DFT results

Q: What does DFT-PBEsol give for a Sn-for-In substitution (SnIn) (site 7 of 7) in In7GaP6As2 [P3m1, trigonal] (1 in 21)?
A: The calculated gap between the highest occupied and lowest unoccupied levels is 0.000 eV.

Task: estimate the hybrid DFT (HSE06) result for a neutral La monovacancy (VLa) in La2ZrO5 [Cmcm, orthorhombic] (32-atom cell).
Answer: calculated gap between the highest occupied and lowest unoccupied levels 2.542 eV, M_tot per cell 1 μ_B and largest on-site spin moment 0.694 μ_B

Task: estimate the WC result for a Zn-for-Ga substitution (ZnGa) (site 1 of 2) in AgCuGa2Se2Te2 [C2, monoclinic] (25% Zn).
Answer: calculated gap between the highest occupied and lowest unoccupied levels 0.000 eV

Task: estimate the hybrid DFT (HSE06) result for an As-for-Ti substitution (AsTi) in Sn2TiO4 [P42/mbc, tetragonal] (1 in 4).
Answer: calculated gap between the highest occupied and lowest unoccupied levels 0.000 eV

Q: What does hybrid DFT (HSE06) give for a Ge-for-Cu substitution (GeCu) in cuprite dicopper oxide (12.5% Ge)?
A: The calculated gap between the highest occupied and lowest unoccupied levels is 0.000 eV.

Q: What does optB88-vdW give for a vanadium-for-Sn substitution (site 2 of 2) in stannic sulfide [R-3m, rhombohedral] (1 in 12) (remark: doubtful: the moment doesn't fit the electron count, so bands are partly filled on this k-mesh)?
A: The calculated gap between the highest occupied and lowest unoccupied levels is 0.000 eV.

Q: What does DFT-PBEsol give for a Sc-for-Al substitution (ScAl) (site 1 of 5) in Ga3Al5N7P [P3m1, trigonal] (1 in 15)?
A: The calculated gap between the highest occupied and lowest unoccupied levels is 0.000 eV.

Task: estimate the hybrid DFT (HSE06) result for FrTlCl3 [R-3, rhombohedral].
Answer: calculated gap between the highest occupied and lowest unoccupied levels 2.191 eV

Task: estimate the HISS result for neutral Li in an interstitial position (Li_i) in CrPSe4 [P-1, triclinic] (36-atom cell).
Answer: calculated gap between the highest occupied and lowest unoccupied levels 0.906 eV, M_tot per cell 19 μ_B and largest on-site spin moment 3.645 μ_B

Task: estimate the DFT-PBEsol result for a neutral As interstitial in Ta2Nb2As5P3 [Cm] (36-atom cell).
Answer: calculated gap between the highest occupied and lowest unoccupied levels 0.000 eV

Task: estimate the DFT (LDA) result for ordered Sn0.0625Ge0.6875Si0.25 [P1, triclinic].
Answer: calculated gap between the highest occupied and lowest unoccupied levels 0.000 eV

Task: estimate the hybrid DFT (HSE06) result for a neutral B monovacancy (VB) in InAlB2N4 [Pmm2, orthorhombic] (32-atom cell) (remark: doubtful).
Answer: calculated gap between the highest occupied and lowest unoccupied levels 0.189 eV